{"compound": "triclinic Y₅Sc₄In₄", "space_group": "P1̄", "system": "point defect Zr(Sc), 1 in 8", "method": "HSE06", "average DOS within approximately ±0.4 eV of the Fermi level [states/eV per atom]": 0.667}
{"compound": "monoclinic ordered TlBr₀.₈I₀.₂(110) surface", "space_group": "C2/m", "system": "8.9 Å film", "method": "PBEsol", "conduction band minimum below the vacuum level [eV]": 2.84}
{"compound": "MgLa2Rh3Ge4", "space_group": "P-4m2", "system": "neutral Rh vacancy (5-fold site), 30-atom cell", "method": "r2SCAN+SOC", "average DOS within approximately ±0.4 eV of the Fermi level [states/eV per atom]": 0.576}
{"compound": "trigonal TaMoAs₂(101̄0) surface", "space_group": "P3̄m1", "system": "8.6 Å film", "method": "r2SCAN+SOC", "average DOS within approximately ±0.2 eV of the Fermi level [states/eV per atom]": 0.738}
{"compound": "Hf6O", "space_group": "R-3", "method": "v2-sregTM", "average DOS within approximately ±0.4 eV of the Fermi level [states/eV per atom]": 0.557}
{"compound": "BaMnN3", "space_group": "Cmcm", "system": "(100) surface, 6.2 Å film", "method": "HSE03", "remark": "doubtful: the cells may differ in a second way, such as a distortion that only some of them made, so their differences needn't come from the stated change", "highest spin moment of any atom [Bohr magnetons]": 2.231}
{"compound": "monoclinic ordered NiGe₀.₅Si₀.₅(001) surface", "space_group": "P2₁/m", "system": "17.0 Å film", "method": "r²SCAN", "work function φ [eV]": 4.56}
{"compound": "tetragonal In₆As₅Sb", "space_group": "P4̄m2", "method": "PET-OMat-S+D3(BJ) (machine-learned potential)", "bulk modulus B_0 [GPa]": 51}